Computed values

Formula & Space group & System & Theory & Remark & Result \\
\hline
CdGeMg$_2$O$_4$ & Pmm2, #25 & - & r2SCAN+rVV10 & doubtful: the gap is so narrow that the bands may be inverted & m$_h$* (harmonic average over directions) 2.220 m_0 \\
OsPt6Ni & P4/mmm & - & GGA-PBEsol & - & net spin moment 0.07 μB/atom \\
VPtSe3Te & C2/m & - & rev-vdW-DF2 & - & net spin moment 0.21 μB/atom \\
MgHCl & P6$_3$/mmc, #194 & - & PET-OMat-S (machine-learned potential) & - & cell volume per atom 20.2 Å^3/atom \\
IrNiCu$_2$ & C2/m, #12 & under biaxial strain of -2% in the (100) plane & HSE & - & DOS within ~0.2 eV of E$_F$ 0.326 states/eV per atom; Fermi velocity averaged over the Fermi surface 6.542 10⁵ m/s; E$_{strained}$ − E$_{unstrained}$ 15.79 meV/atom; mean in-plane normal stress in the tension-positive convention -10.71 GPa \\
C10H12Br2CuN4O2 & P-1 & at 1 GPa & rVV10 & without LO-TO splitting & highest Γ-point phonon frequency 3138 1/cm \\
MoPt2Te6 & C2/m & - & MGGAC & - & net spin moment 0.29 μB/atom \\
ZrTi$_2$Pt$_2$NiGe$_3$ & P1, #1 & P1-type order, 50% pairs of dissimilar atoms & r²SCAN & - & cell volume per atom 17.3 Å^3/atom \\